Simulation summary

Formula; System; Method; Remark; Result
an O vacancy with added H near the interface of amorphous SiO2 on amorphous InGaZnO4; 2.2 Å into the amorphous InGaZnO4 from interface 1; hybrid DFT (HSE06); "one site in one model; the passivant doesn't stay bonded at the defect; its depth differs with its charge; this method missed its lab check"; isotropic HFCC (69Ga) of the atom with the largest spin population, charge state +2 1501.9 MHz
an O vacancy near the interface of amorphous HfO2 on amorphous InGa3Zn2O8; 0.7 Å into the amorphous InGa3Zn2O8 from interface 2, at a site bonded to 1 Ga + 1 Hf + 1 Zn; hybrid DFT (HSE06); "one site in one model; this method missed its lab check"; isotropic HFCC (69Ga) of the atom with the largest spin population, charge state +1 3013.5 MHz
O vacancy in the vicinity of the a-In3GaZn2O8/a-HfO2 interface; 1.7 Å into the amorphous In3GaZn2O8 from interface 1, at a site bonded to 1 Ga + 2 In + 1 Zn; hybrid DFT (HSE06); "one site in one model; this method missed its lab check"; isotropic HFCC (69Ga) of the atom with the largest spin population, charge state +1 1594.1 MHz
interstitial H near the interface of Al2O3 on Al0.25Ga0.75N(0001); 4.6 Å into the Al0.25Ga0.75N from interface 1, the Ga face, (0001), of Al0.25Ga0.75N against Al2O3, bonded to 1 N at charge +1, bonded to 1 Al + 2 Ga at charge -1; hybrid DFT (HSE06); "one site in one model; the H stays a proton, with its electrons on the stack's own atoms; this method missed its lab check"; isotropic HFCC (69Ga) of the atom with the largest spin population, charge state 0 1897.1 MHz
an N vacancy near the interface of pseudomorphic Al0.25Ga0.75N on GaN(0001); 6.1 Å into the Al0.25Ga0.75N from interface 1, the Ga face, (0001), of GaN against Al0.25Ga0.75N, at a site bonded to 1 Al + 3 Ga; hybrid DFT (HSE06); "one site in one model; this method missed its lab check"; isotropic HFCC (69Ga) of the atom with the largest spin population, charge state 0 1294.4 MHz
near-interface N vacancy in Al2O3/GaN(0001); 4.1 Å into the GaN from interface 1, the Ga face, (0001), of GaN against Al2O3, at a site bonded to 4 Ga; hybrid DFT (HSE06); "one site in one model; this method missed its lab check"; isotropic HFCC (69Ga) of the atom with the largest spin population, charge state +2 80.9 MHz
an O vacancy near the interface of amorphous Al2O3 on amorphous InGaZnO4; 0.2 Å into the amorphous InGaZnO4 from interface 1, at a site bonded to 1 Al + 1 Ga + 1 Zn; hybrid DFT (HSE06); "one site in one model; this method missed its lab check"; isotropic HFCC (69Ga) of the atom with the largest spin population, charge state +1 2011.7 MHz
Ga DB (As_2O back-bonded) near Al2O3/In0.5Ga0.5As(001) with cation termination; 0.4 Å into the In0.5Ga0.5As from interface 1, the upper cation-terminated (001) face of In0.5Ga0.5As against Al2O3; hybrid DFT (HSE06); "one site in one model; this method missed its lab check"; isotropic HFCC (69Ga) of the atom with the largest spin population, charge state 0 3137.5 MHz
an O vacancy with added H near the interface of amorphous HfO2 on amorphous InGaZn4O7; 0.6 Å into the amorphous InGaZn4O7 from interface 1; hybrid DFT (HSE06); "one site in one model; the passivant doesn't stay bonded at the defect; its depth differs with its charge; this method missed its lab check"; isotropic HFCC (69Ga) of the atom with the largest spin population, charge state +2 2338.4 MHz
dangling bond of N3≡Ga• type near the GaN(1-100)/SiO2 interface; 0.7 Å into the GaN from interface 2; hybrid DFT (HSE06); "one site in one model; this method missed its lab check"; isotropic HFCC (69Ga) of the atom with the largest spin population, charge state 0 4050.9 MHz
N vacancy in the near-interface region of Si3N4 on polar-face GaN; 3.9 Å into the GaN from interface 1, the Ga face, (0001), of GaN against Si3N4, at a site bonded to 4 Ga; hybrid DFT (HSE06); "one site in one model; this method missed its lab check"; isotropic HFCC (69Ga) of the atom with the largest spin population, charge state 0 2187.9 MHz
N vacancy near the heterointerface of Al0.5Ga0.5N grown pseudomorphically on GaN(0001); 1.0 Å into the Al0.5Ga0.5N from interface 1, the Ga face, (0001), of GaN against Al0.5Ga0.5N, at a site bonded to 1 Al + 3 Ga; hybrid DFT (HSE06); "one site in one model; this method missed its lab check"; isotropic HFCC (69Ga) of the atom with the largest spin population, charge state +2 80.2 MHz
O vacancy in the vicinity of the a-InGa3Zn2O8/a-Al2O3 interface; 1.9 Å into the amorphous Al2O3 from interface 1, at a site bonded to 2 Al + 1 Ga; hybrid DFT (HSE06); "one site in one model; this method missed its lab check"; isotropic HFCC (69Ga) of the atom with the largest spin population, charge state +1 3218.0 MHz